| Formula | Symmetry | System | Functional | Remark | Result |
|---|---|---|---|---|---|
| •Al≡N3 dangling bond with an added O, near the interface of Si<sub>3</sub>N<sub>4</sub> on polar-face Al<sub>0.25</sub>Ga<sub>0.75</sub>N | - | 0.7 Å into the Al0.25Ga0.75N from interface 1, the metal face, (0001), of Al0.25Ga0.75N against Si3N4 | hybrid DFT (HSE06) | one site in one model; the passivant also bonds to other atoms; the defect moves or rebonds away from this site | net spin moment (charge state -1) 0.00 μB; length of the O atom's shortest bond, to Si (charge state -1) 1.606 Å; intrinsic atomic orbital (IAO) charge of the O atom (charge state -1) -0.94 e |
| the reaction Si2Cl6* → 2 SiCl3* on Si-terminated Mo3Si(110) precovered with 8.9 Si per nm² | - | 1.35 nm² cell | harmonic transition-state theory on r²SCAN+rVV10//rev-vdW-DF2 | the same calculation in rev-vdW-DF2 missed its lab check on clean surfaces' barriers; the path may rise further; only an estimate, as no saddle converged; may be too fast, as any rise to the separated fragments isn't counted | log10 of the forward rate constant in s⁻¹ (200 °C) 3.6; log10 of the forward rate constant in s⁻¹ (300 °C) 5.1; log10 of the forward rate constant in s⁻¹ (400 °C) 6.2; log10 of the reaction probability per collision from the gas (300 °C) -7.0 |
| hexagonal Ti<sub>2</sub>AlN | P6<sub>3</sub>/mmc, #194 | interstitial carbon diffusion, at rest C takes a site of N and pushes that atom out, in the slowest direction, along [001] | PBEsol + harmonic transition-state theory on rescaled r²SCAN geometries and vibrations | not checked against measurements; the lowest interstitial has a host atom off its site, which may take a high barrier to reach; in the undisturbed crystal it would dissolve less, bind to vacancies more strongly and perhaps move faster; reaching this path from the most stable site may cost more | log10 of the diffusivity in m²/s (100 °C) -65.3; log10 of the diffusivity in m²/s (400 °C) -38.7; log10 of the diffusivity in m²/s (800 °C) -26.4; activation energy of diffusion (Arrhenius slope at 400 °C) 4.42 eV; log10 of the diffusion prefactor D0 in m²/s (400 °C) -5.6 |
| clean Ta(110) surface | - | W atom (in Cl4W; bonded to 4 Cl, and to 4 Ta of the surface) of the adsorbed product of the step WCl5 → WCl4* + Cl*, coverage 0.81 per nm² | r²SCAN+rVV10 | the product may have lower forms | shortest bond length W-Cl 2.47 Å; longest bond length W-Cl 2.53 Å; shortest bond length W-Ta (to the surface) 2.59 Å; longest bond length W-Ta (to the surface) 3.00 Å; height above the adsorbate-free surface's top heavy atom 1.9 Å |
| wurtzite ZnO | P6<sub>3</sub>mc, #186 | Ga<sub>Zn</sub>-Cu<sub>Zn</sub>, charge +1, spin 1/2, about C1 symmetry, nucleus: Cu with 4 O at 1.91 to 2.20 Å, part of the defect and with the most spin | DD-PBE0 on HSE06 geometries | not checked against measurements | quadrupole coupling eQVzz/h of ⁶³Cu 121 MHz |
| the reaction COH* → CO* + H* on Si/Ti-terminated Ti5Si3(0001) | - | - | RPBE//rev-vdW-DF2 | the program warned about an electronic state | activation barrier from the adsorbed reactant 0.28 eV |
| wurtzite GaN with Ca on 8.33% of the cation sites and Hf on 8.33% of the cation sites | - | (0001) film at +2% biaxial strain, one quasi-random Ga40Ca4Hf4N48 cell, lowest unconstrained path found for polarization reversal in 48 formula units | r²SCAN+rVV10 | not checked against measurements | switching barrier 83.2 meV per formula unit |
| 4H-SiC | P6<sub>3</sub>mc, #186 | Pd<sub>Si</sub>, 4H polytype, charge +1, spin 1/2, on the hexagonal site of Si, about C3v symmetry | DD-PBE0 on HSE06 geometries | - | net spin on all the C atoms 0.63 electrons; net spin on all the Pd atoms 0.26 electrons; net spin on all the Si atoms 0.11 electrons |
| amorphous InGaZnO_x (In/Ga/Zn molar ratio 1/2/1) | - | Zn atom (bonded to 4 O; 3.20 Å from the defect) at an O vacancy holding one H (charge +1; as H on metal; the missing O was bonded to 2 Ga and 1 Zn; nearest metals Ga at 1.7 Å, Zn at 2.2 Å, Ga at 2.9 Å, Ga at 3.0 Å and Zn at 3.3 Å) | DFT (r2SCAN) | such values missed their lab check; a learned potential made the glass; includes a lasting rearrangement of the glass | quadrupole coupling C_Q of ⁶⁷Zn -29.0 MHz; field-gradient asymmetry η 0.44 |
| Ga3AlP4 | P-43m | Ce on Ga's site, an ordered alloy | r²SCAN with HSE06 band edges | not checked against measurements | zero phonon line (electron capture at charge +1) 1.84 eV; relaxation energy (electron capture at charge +1) 0.23 eV; mean phonon energy (electron capture at charge +1) 28 meV; classical barrier to nonradiative capture (electron capture at charge +1) 2.75 eV; emission width at 300 K (electron capture at charge +1) 0.27 eV |
| an N vacancy near the interface of HfO2 on GaN(0001) | - | 1.5 Å into the GaN from interface 1, the Ga face, (0001), of GaN against HfO2, at a site bonded to 4 Ga | hybrid DFT (HSE06) | one site in one model; the defect moves or rebonds away from this site | net spin moment (charge state +2) 1 μB; shortest distance across the vacancy, Ga-Ga (charge state +2) 3.27 Å; largest Hirshfeld spin of one atom, on Ga (charge state +2) 0.39 μB |
| the reaction CH3N(CH3)CH2CHNCH2* → CH3N(CH3)CH2CHNCH* + H* on Al-terminated NiAl(100) | - | - | r²SCAN+rVV10//rev-vdW-DF2 | the same calculation in rev-vdW-DF2 missed its lab check | activation barrier from the adsorbed reactant 0.35 eV |
| homogeneous gas-phase protolytic reaction between SiH<sub>3</sub>Br and H<sub>2</sub> producing SiH<sub>4</sub> and HBr | - | - | transition-state theory with Eckart tunneling on ωB97M-V//ωB97X-D3(BJ) | this method missed its lab check on rates | log10 of the rate constant in cm³ molecule⁻¹ s⁻¹ (100 °C, high-pressure limit) -42.8; log10 of the rate constant in cm³ molecule⁻¹ s⁻¹ (200 °C, high-pressure limit) -36.2; log10 of the rate constant in cm³ molecule⁻¹ s⁻¹ (300 °C, high-pressure limit) -31.8; log10 of the rate constant in cm³ molecule⁻¹ s⁻¹ (400 °C, high-pressure limit) -28.7 |
| Si<sub>0.5</sub>Ge<sub>0.5</sub>(100)-(2×1) slab whose dimer atoms each carry one H | - | surface Si atom (bonded to 3 Ge, and to W of the adsorbate; 0.1 Å below the adsorbate-free surface's top heavy atom) beside the adsorbed product of the step Si-H* + WF6 → Si-WF5* + HF, coverage 0.82 per nm² | r²SCAN+rVV10 | one random arrangement of the alloy; the product may have lower forms | shortest bond length Si-Ge 2.38 Å; longest bond length Si-Ge 2.44 Å; bond length Si-W (to the adsorbate) 2.55 Å |
| F_Se in free-standing puckered monolayer SnSe | - | - | hybrid DFT (HSE06) | one charge is never the lowest in HSE06 (negative U); such values missed their lab check | transition level above valence band (+1/0) 1.24 eV; transition level below conduction band (+1/0) 0.36 eV; transition level relative to the vacuum level (+1/0) -3.54 eV; transition level above valence band (0/-1) 0.98 eV; transition level below conduction band (0/-1) 0.62 eV; transition level relative to the vacuum level (0/-1) -3.79 eV |
| amorphous In-Ga oxide (In:Ga = 1:2) | - | O atom (of those within 4 Å) whose 1s level changes most at an O vacancy (charge 0) | HSE06 ΔSCF on r²SCAN geometries | not checked against measurements; a learned potential made the glass; some sites may ionize in a larger cell; some sites include a lasting rearrangement of the glass | core-level O 1s binding-energy shift (relative to its element's mean in the defect-free film, mean over 33 sites) -0.14 eV; core-level O 1s binding-energy shift (relative to its element's mean in the defect-free film, lowest of 33 sites) -1.12 eV; core-level O 1s binding-energy shift (relative to its element's mean in the defect-free film, highest of 33 sites) 0.85 eV; scatter (1σ) of the core-level O 1s binding-energy shift (over 33 sites) 0.49 eV; core-level O 1s binding-energy shift (relative to its element's mean in the defect-free film, mean over the 4 sites where it's bonded to 3 Ga) 0.35 eV; core-level O 1s binding-energy shift (relative to its element's mean in the defect-free film, mean over the 9 sites where it's bonded to 2 In and 1 Ga) -0.56 eV |
| bixbyite In<sub>2</sub>O<sub>3</sub> | Ia-3, #206 | N<sub>O</sub>-Ga<sub>In</sub>, charge +3, spin 1, on the In site with 6 O at a mean 2.19 Å, about C1 symmetry, nucleus: In with 5 O at 2.09 to 2.17 Å, 2.87 Å from the atom with the most spin | hybrid DFT (HSE06) | the ground state is unsure; the isotropic part lacks core polarization | principal ¹¹⁵In hyperfine value (smallest in size) -14.3 MHz; principal ¹¹⁵In hyperfine value (middle in size) -21.3 MHz; principal ¹¹⁵In hyperfine value (largest in size) -22.0 MHz |
| OH⁻-induced splitting of InCl<sub>2</sub>(H<sub>2</sub>O)-NH<sub>2</sub> (InN model cluster) at its In–N bond under aqueous conditions | - | 3 further explicit waters, etchant at 1 mol/L, hydrolysis | PBE0-D3(BJ)/SMD//B3LYP-D4 | this method missed its lab check; includes the metal's uptake of water; the metal may hold too few waters | Gibbs energy of the product complex relative to the separated reactants (25 °C) -11.4 kJ/mol |
| substitutional Cl at the O site in a-InGaZnO with In:Ga:Zn = 2:1:2 | - | at an O site originally bonded to Zn at 1.98 Å, In at 2.08 Å, In at 2.09 Å | hybrid DFT (HSE06) | a learned potential made the glass; not checked against measurements; one site in one model | Fermi level, counted upwards from the conduction band minimum, at which the ion takes two electrons and parts into a neutral O vacancy and a distant ion (charge +1) 0.34 eV |
| wurtzite GaN | P6<sub>3</sub>mc, #186 | Co<sub>Ga</sub>, charge +1, spin 5/2, about C3v symmetry, nucleus: Ga with 4 N at 1.94 to 1.95 Å, 4.51 Å from the atom with the most spin, mean of 3 alike | r²SCAN on HSE06 geometries | the isotropic part lacks core polarization; in a test radical the isotropic part was over 25% off the all-electron value | isotropic ⁶⁹Ga hyperfine coupling a -1.01 MHz; axial ⁶⁹Ga hyperfine coupling b (A∥ = a + 2b) 0.17 MHz |
| amorphous InGaZnO_x (In/Ga/Zn molar ratio 10/1/1) | - | O atom (neighbours In at 2.12 Å (which has 5 O), Ga at 2.12 Å (5 O), In at 2.24 Å (5 O), In at 2.29 Å (6 O); 2.77 Å from the defect) at interstitial H (charge -1; as H on metal; nearest metals In at 1.8 Å, In at 2.6 Å, In at 2.9 Å, In at 3.0 Å and In at 3.1 Å) | LAK ΔSCF on r²SCAN geometries | not checked against measurements; a learned potential made the glass; the structure isn't a minimum in HSE06; usually not the lowest form at this charge; without the cell's charged background, about 0.2 eV higher per unit of positive charge | core-level O 1s binding-energy shift (relative to its element's mean in the defect-free film) 0.24 eV |
| interstitial H near the interface of HfO2 on Si(001) | - | 0.1 Å into the amorphous HfO2 from interface 2, the lower (001) face of Si against HfO2, bonded to 1 O at charge +1, bonded to 1 H at charge -1 | hybrid DFT (HSE06) | one site in one model; its rebonding leaves an atom further out short of a bond | net spin moment (charge state 0) 1 μB; length of the H atom's shortest bond, to Si (charge state 0) 1.488 Å; intrinsic atomic orbital (IAO) charge of the H atom (charge state 0) -0.07 e; largest Hirshfeld spin of one atom, on Si (charge state 0) 0.48 μB |
| hydroxylated monoclinic ZrO2(-111), with 4.5 bridging OH per nm² | - | surface O atom (bonded to H and Zr, and to Si of the adsorbate; 0.1 Å above the adsorbate-free surface's top heavy atom) beside intact adsorbed Si2H6, coverage 0.75 per nm² | HSE06 ΔSCF on r²SCAN+rVV10 geometries | its lab check passed, but had no case like this; a bond of the surface opens | core-level O 1s binding energy (from the vacuum level of the adsorbate-free surface, calibrated to one measured line) 536.58 eV; core-level O 1s binding-energy shift (relative to the substrate's own line) 1.95 eV |
| clean monoclinic HfO<sub>2</sub>(-111) | - | reaction SiH3(NiPr2) → SiH3* + NiPr2* (dissociative adsorption), 1.31 nm² cell | r²SCAN+rVV10 | - | Si-O distance at the transition state (a bond that the reaction forms) 1.66 Å; N-Hf distance at the transition state (a bond that the reaction forms) 2.21 Å; Si-N distance at the transition state (a bond that the reaction breaks) 2.58 Å |